First-principles data

| Compound | System | Functional | Remark | Result |
|---|---|---|---|---|
| the reaction Ni(iPr-amd)2* → Ni(CH3CH(CH3)NC(CH2)NCH(CH3)CH3)(iPr-amd)* + H* on Ni/Si-terminated NiSi(111) | iPr-amd: N,N'-diisopropylacetamidinate | RPBE//rev-vdW-DF2 | - | activation barrier from the adsorbed reactant 1.39 eV; energy of the transition state relative to the gas-phase reactant 1.29 eV |
| the reaction Al(CH3)2I* → Al(CH3)I* + CH3* on Mo(321) | - | RPBE//rev-vdW-DF2 | the saddle is mainly another motion than the bond's breaking; a reactant or product has no intact minimum; further bonds break past the saddle; the top lies below the separated reactants or products | activation barrier from the adsorbed reactant -0.03 eV; energy of the transition state relative to the gas-phase reactant -1.75 eV |
| the reaction SiClF* → SiF* + Cl* on Co/Si-terminated CoSi(100) | - | RPBE//rev-vdW-DF2 | the saddle has no imaginary mode on a rigid slab | activation barrier from the adsorbed reactant 0.36 eV |
| elementary step RhCl(CO)2* → RhCl(CO)* + CO* on Rh(111) at an Si precoverage of 9.9 nm⁻² | slab cell with a surface area of 1.01 nm² | rev-vdW-DF2 | this method missed its lab check on clean surfaces' barriers; a pose with a barely broken bond is lower; an adsorbed state may be short-lived; it may split as it lands | activation barrier from the adsorbed reactant 0.32 eV |
| bond scission of adsorbed OCH(O)NCHO that gives OCHNCHO* and O* on copper (111) | - | rev-vdW-DF2 | this method missed its lab check | activation barrier from the adsorbed reactant 0.29 eV |
| surface decomposition of CH3CH2CH2C* to CH3CH2CHC* + H* on the Al termination of Al3Ti(110) | - | r2SCAN+rVV10//rev-vdW-DF2 | the same calculation in rev-vdW-DF2 missed its lab check | activation barrier from the adsorbed reactant 0.56 eV |
| reaction Co(acac)2* → Co(CH3C(O)CHC(CH2)O)(acac)* + H* on Si-terminated CoSi2(111) | acac: acetylacetonate | optB88-vdW//rev-vdW-DF2 | the same calculation in rev-vdW-DF2 missed its lab check | activation barrier from the adsorbed reactant 0.41 eV; energy of the transition state relative to the gas-phase reactant -1.58 eV |
| the reaction OSiO* → SiO* + O* on Al-terminated Al3Ta(110) | - | RPBE//rev-vdW-DF2 | the surface itself rearranges; only an estimate, as no saddle converged; the top lies below the separated reactants or products | activation barrier from the adsorbed reactant 0.72 eV |
| MoSi2(110) surface step CH3N(a) → CH2N(a) + H(a) (tetragonal phase, Mo/Si-terminated) | - | RPBE//rev-vdW-DF2 | - | activation barrier from the adsorbed reactant 0.90 eV |
| cleavage of adsorbed SiIN(CH3)2 into adsorbed SiN(CH3)2 and one I adatom on the Si-terminated (021) face of TiSi2 in the C49 structure (lattice constants ordered a < c < b) | - | rev-vdW-DF2 | this method missed its lab check | activation barrier from the adsorbed reactant 0.32 eV |
| SiH2OCH3* → CH3O* + SiH2* on the Si-terminated ZrSi2(021) surface (c < a < b) | - | rev-vdW-DF2 | this method missed its lab check | activation barrier from the adsorbed reactant 0.69 eV |
| SiH3Br(a) → SiH3(a) + Br(a) on the Si-terminated (112) face of the tetragonal polymorph of WSi2 | - | RPBE//rev-vdW-DF2 | the reactant is unbound in this method, so this means little | activation barrier from the adsorbed reactant 0.32 eV |
| the reaction CNH* → CN* + H* on Al/Sc-terminated Al3Sc(111) | - | r2SCAN+rVV10//rev-vdW-DF2 | the same calculation in rev-vdW-DF2 missed its lab check | activation barrier from the adsorbed reactant 1.13 eV |
| CCC* + C* formation from the star isomer of C4* on the (111) surface of iridium | star-C4: three bare carbon atoms around a fourth | r2SCAN+rVV10//rev-vdW-DF2 | the same calculation in rev-vdW-DF2 missed its lab check | activation barrier from the adsorbed reactant 0.74 eV |
| elementary step SiHOC(CH3)(CHC(CH3)(O))(ads) → acac(ads) + SiH(ads) on the Ni(111) surface | acac: acetylacetonate | optB88-vdW//rev-vdW-DF2 | the same calculation in rev-vdW-DF2 missed its lab check | activation barrier from the adsorbed reactant 0.70 eV |
| bond-breaking step that turns adsorbed CH3NCH2 into adsorbed CH3NCH plus hydrogen adatom on Al/Ir-terminated IrAl(110) | - | r2SCAN+rVV10//rev-vdW-DF2 | the same calculation in rev-vdW-DF2 missed its lab check; the saddle has no imaginary mode on a rigid slab | activation barrier from the adsorbed reactant 0.41 eV; energy of the transition state relative to the gas-phase reactant -1.45 eV |